Calculated properties

We ran r2SCAN on a (11-2)-oriented surface of alpha-potassium gadolinium tungstate (outermost layer 2 O, subsurface O) and found that its filled surface states above valence top is 0.50 eV, its empty surface states below conduction bottom is 0.37 eV and its tensile surface stress averaged over directions is 0.7 N/m.
When the (001) surface of BaTm2S4 in Pnma (ending in S over BaS) is calculated with r2SCAN+rVV10 (remark: 4f levels left out), the filled surface states above valence top is 0.18 eV and the tensile surface stress averaged over directions is 0.2 N/m.